| Crystal | Space group | System | Functional | Remark | Result |
|---|---|---|---|---|---|
| one V atom on free-standing graphene with a single C vacancy | - | where it lands | r²SCAN+rVV10 | this method missed its lab check | distance from the sheet's mid-plane 1.29 Å |
| the gas-phase dissociation TiO(OH)2 → Ti(OH)2 + O | - | - | PBE0-D3(BJ)//ωB97X-D3(BJ) | not checked against measurements | bond dissociation energy at 0 K 6.60 eV |
| originally adsorbate-free Si(100) with buckled dimer rows in p(2×2) order, with 0.8 HF nm⁻² added by adsorption | - | removal of one surface atom as SiF(g), periodic surface cell, 1.18 nm² in area | HSE06//r²SCAN+rVV10 | not checked against measurements; an upper bound | removal energy (at the easiest site found, with any ligands taken from the surface) 6.04 eV |
| amorphous indium gallium zinc oxide with an atomic ratio of In:Ga:Zn = 4:2:3 | - | O atom (bonded to 3 In and 1 Ga at 1.82 to 2.35 Å), no defects, quench #1 | HSE06 on r²SCAN geometries | such values missed their lab check; a learned potential made the glass | quadrupole coupling C_Q of ¹⁷O -2.78 MHz |
| HfCp(NMe2)3 adsorbed on amorphous SiO2 with 4.1 OH per nm² | - | coverage 0.69 per nm², reacted: HfC11H24N3 (with H from the surface, on O) | r²SCAN+rVV10 | this method missed its lab check; one small patch, and a learned potential made the glass; the surface is metastable, as it has a lower form; other products may be lower | reactive adsorption energy from the gas (negative if exothermic) -2.60 eV |
| B-tantala | No. 15 | interstitial silicon (Si(i)) | r²SCAN with HSE06 band edges + a polaron self-interaction correction | a lower state may be missing; an unsure finite-size correction | zero phonon line (hole capture at charge +3) 3.75 eV; relaxation energy (hole capture at charge +3) 0.97 eV; mean phonon energy (hole capture at charge +3) 79 meV; lower bound on the Huang Rhys factor (hole capture at charge +3) 12.2; classical barrier to nonradiative capture (hole capture at charge +3) 2.00 eV; emission width at 300 K (hole capture at charge +3) 0.68 eV |
| 4H-silicon carbide | - | magnesium-for-silicon substitution (Mg(Si)), 4H polytype, charge 0, spin 1, on the quasi-cubic site of Si, about Cs symmetry, nucleus: C with 3 Si at 1.85 to 1.86 Å and 1 Mg at 2.15 Å, with the most spin | DD-PBE0 on HSE06 geometries | - | isotropic ¹³C hyperfine coupling a 17.3 MHz; axial ¹³C hyperfine coupling b (A∥ = a + 2b) 21.7 MHz; net spin on the atom (in its Voronoi cell) 0.460 electrons |
| lone ruthenium atom on a free-standing one-layer 1H-WS2 membrane with one vacant S column (two S atoms missing) | - | adsorption geometry, 79-atom sheet under periodic boundary conditions | r²SCAN+rVV10 | - | highest filled level relative to the vacuum (on the atom's side) -5.18 eV; lowest empty level relative to the vacuum (on the atom's side) -4.27 eV |
| free-standing (101) slab of polar orthorhombic (Pca21) ZrO2 with 12 cation layers | - | polarization along the c axis, (1×2) surface cell, 1 O²⁻ added to the positive side and 1 removed from the negative side per 74 Å² | one-shot HSE06 on r²SCAN+rVV10 orbitals and geometries | not checked against measurements; rough, as the bare film leaves this phase | energy change from the bare film (per pair of charges put on the faces, negative if favorable) -0.990 eV |
| breaking of the Ge-Si bond in a cluster model of SiGe, Ge(SiH3)(OH)2-SiH3, on reaction with F⁻ in the aqueous phase | - | 1 further explicit water, etchant at 1 mol/L, associative path | ωB97M-V/SMD//B3LYP-D4 | this method missed its lab check; with so few waters the separated reactants lie too high, so the etchant seems too reactive | electronic energy of the reactant complex relative to the separated reactants -53.1 kJ/mol; electronic energy of the first transition state relative to the separated reactants (Ge-F forms) -41.3 kJ/mol; electronic energy of the first intermediate relative to the separated reactants (adduct) -50.9 kJ/mol; electronic energy of the second transition state relative to the separated reactants (Ge-Si breaks) 33.6 kJ/mol; electronic energy of the second intermediate relative to the separated reactants (with the bond broken and a new group on the center) 40.0 kJ/mol; electronic energy of the third transition state relative to the separated reactants (H transfer) 57.9 kJ/mol |
| the aqueous cleavage of the Si-N bond of SiF3-N(SiH3)2 (a cluster model of silicon nitride) by H2PO4⁻ | - | 3 further explicit waters, etchant at 1 mol/L, associative path | r²SCAN-D4/SMD//B3LYP-D4 | this method missed its lab check; the vibrations don't confirm a saddle | Gibbs energy of the fifth transition state relative to the separated reactants (H transfer, 25 °C) -15.2 kJ/mol |
| β-silicon nitride | - | interstitial tin (Sn(i)), minimum-energy geometry along the jump path | HSE | not checked against measurements | lowest principal value of the elastic dipole (positive if it expands the crystal) (charge 0) 4.1 eV; middle principal value of the elastic dipole (positive if it expands the crystal) (charge 0) 15.5 eV; highest principal value of the elastic dipole (positive if it expands the crystal) (charge 0) 15.5 eV |
| amorphous In-Ga-Zn oxide (In:Ga:Zn = 3:2:1) | - | In atom (bonded to 5 O; 3.44 Å from the defect) at an O vacancy holding one H (charge +1; as H on metal; the missing O was bonded to 2 In, 1 Ga and 1 Zn; nearest metals Ga at 1.9 Å, Zn at 2.5 Å, In at 2.7 Å, In at 3.1 Å and In at 3.6 Å) | r²SCAN | not checked against measurements; a learned potential made the glass; without the cell's charged background, about 0.2 eV higher per unit of positive charge; with the core hole its sign may differ | initial-state In 1s binding-energy shift (relative to its element's mean in the defect-free film) 0.13 eV; initial-state In 1s binding-energy shift (relative to the same atom without the defect) 0.03 eV |
| the reaction CH3C(CH3)NH* → CH3C(CH3)N* + H* on W(110) | - | - | rev-vdW-DF2 | - | N-H distance in the transition state (breaking bond) 1.41 Å; magnitude of the transition state's imaginary frequency (rigid slab) 1247 cm-1; net Bader charge on the adsorbate in the transition state -0.99 e; zero-point correction to the forward barrier -0.16 eV |
| polar orthorhombic (Pca21) ZrO2 with Ge on 6.25% of the cation sites | - | clamped to the polar phase's (001) plane at +3% biaxial strain, in its own lowest orientation, one quasi-random Zr30Ge2O64 cell | r²SCAN+rVV10 | not checked against measurements | theoretical band gap (counting any defect levels) 4.37 eV |
| CsCl-type AgLi | - | - | r²SCAN+SOC + Boltzmann transport | the same calculation in r2SCAN missed its lab check | phonon-limited resistivity at 295 K 7.74 μΩ cm; phonon-limited resistivity at 373 K 9.94 μΩ cm; phonon-limited resistivity at 673 K 18.2 μΩ cm |
| triclinic Bi2Rh | - | crystal structure from r²SCAN, cell edges a, b, c in order of increasing length | HSE06 + Boltzmann transport with a constant mean free path | the same calculation in r2SCAN missed its lab check; without dispersion, so weakly bound layers or chains may lie too far apart; a component's sign depends on the scattering that is assumed | ordinary weak-field Hall coefficient at 295 K (negative if electron-like) (averaged over directions) 22.0 ×10⁻¹⁰ m³/C |
| amorphous In-Ga-Zn oxide (In:Ga:Zn = 2:2:1) | - | Zn atom (bonded to 5 O at 2.02 to 2.24 Å), defect-free, quenched sample 1 | LAK on r²SCAN geometries | such values missed their lab check; a learned potential made the glass | quadrupole coupling C_Q of ⁶⁷Zn 10.7 MHz |
| amorphous In-Ga oxide (In:Ga = 2:1) | - | H atom (neighbours In at 1.88 Å (which has 5 O), In at 1.96 Å (5 O); nearest O at 2.54 and 2.58 Å; H at 2.28 Å) at an O vacancy holding two H (charge 0; as two H on metals; the missing O was bonded to 3 In and 1 Ga; nearest metals Ga at 1.9 Å, In at 2.2 Å, In at 2.3 Å, In at 2.5 Å and In at 3.4 Å) | LAK on r²SCAN geometries | such values missed their lab check, which had only other elements; a learned potential made the glass | quadrupole coupling C_Q of ²H 0.044 MHz; field-gradient asymmetry η 0.66 |
| Ti-doped antipolar orthorhombic Pbca Hf0.5Zr0.5O2 with 6.25% of the cation sites occupied by Ti | - | in-plane cell vectors of the polar phase's (001) plane scaled by -1% biaxial strain, own orientation of lowest energy, one special quasi-random Hf15Zr15Ti2O64 cell | HSE06 on r²SCAN+rVV10 geometries | not checked against measurements | theoretical band gap (counting any defect levels) 4.70 eV |
| Si-O bond breaking by OH⁻(aq) in SiO2 modeled as a Si(OH)3-OSi(OH)3 cluster | - | no further explicit waters, etchant at 1 mol/L, associative path | PBE0-D3(BJ)/SMD//B3LYP-D4 | this method missed its lab check; with so few waters the separated reactants lie too high, so the etchant seems too reactive | Gibbs energy barrier at 25 °C (largest rise from the reactants or any minimum reached first) 41.9 kJ/mol; log10 of the Eyring rate per bond in s⁻¹ (25 °C, 1 mol/L of etchant) 5.5 |
| amorphous Hf2Si2O5N2 | - | reaction Si-N + HF → Si-F + H-N of one molecule with one Si-N bond, at one 1.68 Å bond picked as typical, with the attacked Si bonded to 3 O and 1 N, and the leaving N to 2 Si and 1 Hf at angles of 117° and 121° to the bond, in the product | r²SCAN+rVV10 | a learned potential made the glass; other bonds change too; the molecule splits at another bond first | Bader charge of the attacked Si 3.25 e; Bader charge of the leaving N -1.74 e; Bader charge of the molecule's F -0.85 e; Bader charge of the transferred H 0.42 e |
| the gas-phase dissociative electron attachment e⁻ + Ru(CO)3(N2) → Ru(CO)3⁻ + N2 | - | - | CCSD(T)//ωB97X-D3(BJ) | not checked against measurements; some of this molecule's thresholds have a large triples correction | thermochemical threshold energy at 0 K -0.92 eV |
| reduced-density amorphous InGaZnO4 (ρ = 5.53 g cm⁻³) | - | O atom (bonded to 1 In and 2 Ga; 2.81 Å from the defect) at an O vacancy holding one H (charge +1; as H on metal; the missing O was bonded to 1 In, 1 Ga and 1 Zn; nearest metals Ga at 1.7 Å, Zn at 2.0 Å, In at 2.3 Å, Ga at 2.8 Å and Ga at 3.3 Å) | r²SCAN | not checked against measurements; a learned potential made the glass; includes a lasting rearrangement of the glass; without the cell's charged background, about 0.2 eV higher per unit of positive charge; with the core hole its sign may differ | initial-state O 1s binding-energy shift (relative to its element's mean in the defect-free film) 0.93 eV; initial-state O 1s binding-energy shift (relative to the same atom without the defect) 0.07 eV |